{"formula": "Ga(CH3)3 on bare Ru(0001)", "case": "coverage 0.99 per nm², reacted: split into GaCH3 (on Ru) and 2 × CH3 (on Ru), 2 Ga-C bonds opened", "xc": "vdW-DF2", "remark": "the same calculation in r2SCAN+rVV10 missed its lab check; other products may be lower", "adsorption energy of the reacted state relative to the gas-phase molecule (negative if exothermic) [eV]": -1.69}
{"formula": "Cu2O(100) surface bearing 5.6 bridging OH groups per nm², representing the native oxide of copper", "case": "(dimethylamino)trimethylsilane adsorbed, 1.43 nm² cell", "xc": "transition-state theory on optB88-vdW//r2SCAN+rVV10", "remark": "not checked against measurements", "Arrhenius activation energy for molecular desorption (250 °C) [eV]": 0.95, "base-10 logarithm of the rate constant for desorption of the intact molecule in s⁻¹ at 150 °C": 6.4, "base-10 logarithm of the rate constant for desorption of the intact molecule in s⁻¹ at 250 °C": 8.6, "base-10 logarithm of the rate constant for desorption of the intact molecule in s⁻¹ at 350 °C": 10.1, "base-10 logarithm of the rate constant for desorption of the intact molecule in s⁻¹ at 450 °C": 11.1}
{"formula": "amorphous Al2O3 surface bearing 7.2 OH groups per nm²", "case": "reaction OH* + Hthd → thd* + H2O (Hthd = 2,2,6,6-tetramethyl-3,5-heptanedione (enol)), 2.22 nm² cell, gas at 10 Pa", "xc": "transition-state theory on optB88-vdW//r2SCAN+rVV10", "remark": "not checked against measurements; one patch of a glass that a learned potential made; the slab has a lower form", "activation energy from the local Arrhenius slope for gaseous product desorption at 250 °C [eV]": 0.62, "log10 of the rate coefficient for desorption of the gaseous product in s⁻¹ at 250 °C": 10.9}
{"formula": "amorphous InGaZnO4 of low density (5.24 g/cm³)", "case": "In atom (neighbours O at 2.03, 2.08, 2.09, 2.17 and 2.36 Å; nearest metal Zn at 3.03 Å; 2.63 Å from the defect) at interstitial H (charge +1; as a hydroxyl; nearest metals Ga at 2.3 Å, Zn at 2.5 Å, In at 2.6 Å, Ga at 2.8 Å and Zn at 3.4 Å)", "xc": "LAK ΔSCF on r2SCAN geometries", "remark": "not checked against measurements; a learned potential made the glass; includes a lasting rearrangement of the glass; without the cell's charged background, about 0.2 eV higher per unit of positive charge", "ΔBE(In 3d) relative to the In mean in the defect-free film [eV]": 0.05}
{"formula": "the gas-phase dissociative ionization e⁻ + AlCl2(NH3) → AlCl(NH3) + Cl⁺ + 2 e⁻", "xc": "r2SCAN-D4//ωB97X-D3(BJ)", "remark": "not checked against measurements", "thermodynamic threshold (T = 0 K) [eV]": 17.05}
{"formula": "Cu(111): CHCHCHCHCHCH* → 2 CHCHCH*", "xc": "rev-vdW-DF2", "remark": "this method missed its lab check", "energy barrier for the surface reaction from the adsorbed initial state [eV]": 1.61}
{"formula": "gaseous acetic acid (AcOH)", "case": "C atom (bonded to 2 O and C), isolated molecule", "xc": "r2SCAN on r2SCAN+rVV10 geometries", "Q_Bader of C (ground state) [e]": 1.60, "Bader atomic charge q(C) in the core-hole final state, hole charge counted [e]": 0.49}
{"formula": "gaseous As(NCO)3⁻", "case": "doublet, anion of: tris(isocyanato)arsine", "xc": "ωB97X-D3(BJ)", "minimum center–ligand bond length r(As–N) [Å]": 1.849, "longest centre–ligand distance r_max(As–N) [Å]": 2.197, "smallest ∠(N–As–N) [degrees]": 86, "maximum N-As-N angle [degrees]": 172}
{"formula": "gas-phase dissociative electron attachment e⁻ + AlMe2(iPr) → AlMe2⁻ + iPr", "xc": "CCSD(T)//ωB97X-D3(BJ)", "remark": "not checked against measurements", "thermodynamic threshold (T = 0 K) [eV]": 2.12}
{"formula": "AlAs", "case": "La_Al defect, neutral, 1e20 defects/cm³", "xc": "r2SCAN + T-matrix and Boltzmann transport", "remark": "this method missed its lab check", "κph at T = 200 K [W/(m·K)]": 32.4, "κph at T = 400 K [W/(m·K)]": 21.9, "κph at T = 600 K [W/(m·K)]": 16.8}
{"formula": "vacancy-compensated Bi-doped ZrO2 in the antipolar Pbca structure, 6.25% Bi on cation sites, 1.56% V_O on O sites", "case": "stress-free, one quasi-random Zr30Bi2O63 cell", "xc": "r2SCAN+rVV10", "remark": "not checked against measurements", "computed band gap (counting any defect levels) [eV]": 2.81}
{"formula": "gas-phase formation of RuHCl(CO)3 and BH2Cl from RuCl2(CO)3 and BH3 via ligand exchange", "xc": "PW6B95-D3(BJ)//ωB97X-D3(BJ)", "remark": "not checked against measurements", "molar reaction enthalpy ΔrH at T = 298 K [kJ mol⁻¹]": -85.6}
{"formula": "the reaction Si2H6* + F* → SiH3SiH2* + HF* on Mo(110) precovered with 7.1 F per nm²", "case": "1.12 nm² cell", "xc": "r2SCAN+rVV10//rev-vdW-DF2", "remark": "the same calculation in rev-vdW-DF2 missed its lab check on clean surfaces' barriers; the layer rearranges into a higher form than its reference, and a lower one may exist; an adsorbate has partly split; an adsorbed state may be short-lived; it may split as it lands", "reaction barrier referenced to the separately adsorbed reactants [eV]": 1.86}
{"formula": "A-type La2O3", "case": "C_O defect, on the 1a site with 6 La + 6 O neighbours at a mean 2.94 Å, in the growth that favours it most, with chemical potentials relative to the elements of -0.39 eV for C and -6 eV for O", "xc": "r2SCAN with HSE06 band edges", "remark": "not checked against measurements", "defect formation energy at the valence band maximum (q = +4) [eV]": -7.74, "defect formation energy at the valence band maximum (q = +3) [eV]": -5.25, "defect formation energy at the valence band maximum (q = +2) [eV]": -2.96, "defect formation energy at the valence band maximum (q = +1) [eV]": -0.03, "defect formation energy at the valence band maximum (q = 0) [eV]": 2.72, "defect formation energy at the valence band maximum (q = -1) [eV]": 5.71}
{"formula": "polar orthorhombic (Pca21) Hf0.5Zr0.5O2 with Bi on 12.5% of the cation sites and compensating vacancies on 3.12% of the O sites", "case": "stress-free, one quasi-random Hf14Zr14Bi4O62 cell, uniform polarization reversal with oxygen crossing the cation planes, through Pbcm", "xc": "r2SCAN", "remark": "the same calculation in r2SCAN+rVV10 missed its lab check; real films switch at far lower fields", "intrinsic coercive field from max. dE/dP along the path, forward switching [MV/cm]": 17.2, "intrinsic coercive field from the maximum slope of the switching path, backward [MV/cm]": 15.3}
{"formula": "polar orthorhombic (Pca21) Hf0.5Zr0.5O2 with Dy on 12.5% of the cation sites and compensating vacancies on 3.12% of the O sites", "case": "stress-free, one quasi-random Hf14Zr14Dy4O62 cell, single domain, axis 1 the long one and 3 along the polarization as counted from fluorite", "xc": "r2SCAN+rVV10", "remark": "not checked against measurements; functionals disagree widely", "piezoelectric coefficient d33 [pm/V]": -1.4, "d33,f piezo coefficient of a clamped thin film (c-axis direction) [pm/V]": -1.85}
{"formula": "the Σ61 (650)[001] symmetric tilt grain boundary in fcc Rh", "xc": "r2SCAN", "remark": "this method missed its lab check; a lower structure may exist; may depend on the cell's size", "GB energy [J m-2]": 1.099, "areal excess volume [Å]": 0.20}
{"formula": "zinc blende SiGe", "case": "B_Si–V_Si center, an ordered alloy, charge 0, spin 1/2, about Cs symmetry, nucleus: Si with 4 Ge at 2.40 to 2.41 Å, 2.41 Å from the atom with the most spin, mean of 2 alike", "xc": "PBEsol on HSE06 geometries", "N↑ − N↓ in the atom's Voronoi cell [electrons]": 0.042}
{"formula": "gas-phase reaction ZnCl2(CO) → ZnCl2 + CO", "xc": "ωB97M-V//PBE0-D3(BJ)", "remark": "not checked against measurements", "enthalpy of bond dissociation at 298 K [kJ mol⁻¹]": 13.6, "free energy change ΔG for the reaction at 298 K, 1 bar [kJ mol⁻¹]": -16, "free energy change ΔG for the reaction at 500 K, 1 bar [kJ mol⁻¹]": -38, "free energy change ΔG for the reaction at 700 K, 1 bar [kJ mol⁻¹]": -59}
{"formula": "clean monoclinic HfO2(001)", "case": "ordered monolayer of the phosphonic acid C8H19O3P (R-PO(OH)2 → RPO3H* + H*, R = octyl, H* on a surface anion)", "xc": "r2SCAN+rVV10 on rev-vdW-DF2 geometries", "remark": "not checked against measurements; a small difference, which magnifies errors; at one density or more, protons moved, so the layer isn't quite the equation's product; at one density or more, includes a rearrangement of the surface", "reaction energy ΔEr per molecule inserted into the monolayer (from 2.53 to 3.79 molecules/nm², negative if downhill) [eV]": -3.6}
{"formula": "α-quartz SiO2", "sg": "P3221, trigonal", "case": "Hf_Si–V_O center, net spin 1 μB at charge +1 and 0 μB at charge 0", "xc": "HSE06", "remark": "one charge is never the lowest (negative U); such barriers missed their lab check, and real ones can be far lower", "Marcus barrier for electron capture in charge state +1 [eV]": 2.34, "height of the crossing point above the initial-state minimum in the configuration coordinate diagram, hole capture at q = 0 [eV]": 0.28, "Marcus-theory energy barrier to hole capture, initial charge 0 [eV]": 0.17}
{"formula": "short-circuited Mo(110)/Hf0.5Zr0.5O2(001)/Mo(110) capacitor with a polar Pca2_1 film", "case": "8 cation planes thick, ordered alloy, at +1% biaxial strain, bcc Mo strained to fit the film, abrupt single-domain model, polarization counted from cubic fluorite", "xc": "r2SCAN+rVV10", "remark": "not checked against measurements", "ratio of the out-of-plane polarization in the middle of the film to that of the bulk [%]": 96}
{"formula": "pristine p(2×2)-reconstructed Si(100) with buckled dimers", "case": "N atom (bonded to 2 H and C, and to Si of the surface) of intact adsorbed aniline, coverage 0.85 per nm²", "xc": "r2SCAN+rVV10", "d(N–H) [Å]": 1.02, "d(N–C) [Å]": 1.47, "r(N_ads–Si_surf) [Å]": 2.08, "z coordinate relative to the highest non-hydrogen atom of the slab without adsorbate [Å]": 1.5}
{"formula": "gas-phase reaction Pt(CO)2 → Pt(CO) + CO", "xc": "PBE0-D3(BJ)", "d(Pt-C) to the leaving ligand in the reactant [Å]": 1.888, "Wiberg-Mayer bond order to the leaving group (total)": 0.88, "relaxed force constant of the cleaved bond, before cleavage [N/m]": 293, "sum of Bader atomic charges over the leaving ligand in the reactant [e]": -0.05, "electronic dissociation energy to unrelaxed fragments [kJ mol⁻¹]": 241}
{"formula": "clean Ge(001)-2x1 with its in-plane lattice constant changed by −1.5%", "case": "reaction Ge2H6(g) → GeH3* + GeH3* (dissociative adsorption; the two halves go to facing atoms of two dimer rows) at whichever two nearby dimer atoms give the lowest path (bare Ge and bare Ge), 2.48 nm² cell", "xc": "r2SCAN+rVV10", "remark": "not checked against measurements", "precursor-state adsorption energy before reaction (negative = bound) [eV]": -0.57, "energy change on going from the separated reactants to the product [eV]": -1.52, "reaction energy for the lowest-energy site found, from separated reactants to product [eV]": -1.96}
{"formula": "gas-phase EI fragmentation RhH(OAc)2 + e⁻ → [Rh(OAc)2]⁺ + H + 2e⁻", "xc": "PBE0-D3(BJ)//ωB97X-D3(BJ)", "remark": "not checked against measurements; a ground state's spin is unsure", "thermodynamic threshold (T = 0 K) [eV]": 10.99}
{"formula": "O_i defect in amorphous In-Ga-Zn oxide, cation ratio In:Ga:Zn = 3:1:1", "case": "charge -2, as an oxide ion, with O bonded to In at 2.03 Å, In at 2.13 Å, In at 2.20 Å", "xc": "r2SCAN", "remark": "a learned potential made the glass", "highest harmonic wavenumber of the defect with the host atoms frozen [cm⁻¹]": 587, "Bader charge on that O atom [e]": -1.28}
{"formula": "porous organosilicate glass (SiCOH) with two methyl groups to three Si (modelled as Si27C18O45H54)", "case": "reaction Si-CH3 + H2 → Si-H + CH4 of one molecule with one Si-CH3 bond, at one 1.84 Å bond picked as typical, with the attacked Si bonded to 3 O and 1 C, and the leaving C to 3 H and 1 Si at angles of 111°, 111° and 111° to the bond", "xc": "r2SCAN+rVV10", "remark": "this method missed its lab check on reaction energies; the glass is a bond-switching model", "ΔrG at 25 °C and gas partial pressures of 1 bar each, with the by-product released as a gas [eV]": 0.10, "ΔrG at 400 °C and gas partial pressures of 1 bar each, with the by-product released as a gas [eV]": 0.08, "ΔrG at 900 °C and gas partial pressures of 1 bar each, with the by-product released as a gas [eV]": 0.11}
{"formula": "surface reaction IrH(CO)3* + H* ⟶ Ir(CO)3* + H2* on the Ir(111) slab", "xc": "r2SCAN+rVV10//rev-vdW-DF2", "remark": "the same calculation in rev-vdW-DF2 missed its lab check; a lower path, on which other bonds change too, may exist", "reaction barrier referenced to the separately adsorbed reactants [eV]": 1.14}
{"formula": "wurtzite-structure ZnO with 8.33% of its cation sites occupied by Be", "case": "(0001) film at 0% biaxial strain, one quasi-random Zn44Be4O48 cell", "xc": "PBEsol", "remark": "the same calculation in r2SCAN+rVV10 missed its lab check", "high-frequency relative permittivity ε∞ perpendicular to c": 4.83, "out-of-plane optical dielectric constant (parallel to c)": 4.92}
{"formula": "O vacancy near the amorphous HfO2/amorphous InGaZn4O7 interface", "case": "5.5 Å into the amorphous InGaZn4O7 from interface 1, at a site bonded to 1 In + 3 Zn", "xc": "HISS", "remark": "one site in one model; shallow levels aren't counted; a nearby site is lower; a lower state of another sort isn't counted; a lower structure may be missing", "lowest-formation-energy charge state with the Fermi level at the valence band edge of amorphous InGaZn4O7 [e]": 2, "stable defect charge for the Fermi level at the bottom of the conduction band of amorphous InGaZn4O7 [e]": 0.00}
{"formula": "wurtzite GaN with 6.25% Be on the cation sublattice compensated by V_N on 2.08% of N sites", "case": "stress-free, one quasi-random Ga45Be3N47 cell", "xc": "HSE06", "remark": "the same calculation in r2SCAN+rVV10 missed its lab check", "high-frequency relative permittivity ε∞ perpendicular to c": 5.06, "out-of-plane optical dielectric constant (parallel to c)": 5.24}